{"formula": "FeMnLiF6", "sg": "No. 150", "xc": "r2SCAN+U", "principal component of the electric field gradient at the lithium site [×10²¹ V/m²]": -0.046, "EFG asymmetry parameter η at the Li site": 0.15, "magnitude of the Li quadrupole coupling constant [MHz]": 0.045, "max. NQR freq. (Li) [MHz]": 0.023, "principal component of the electric field gradient at the manganese site [×10²¹ V/m²]": 0.51, "EFG asymmetry parameter η at the Mn site": 0.61}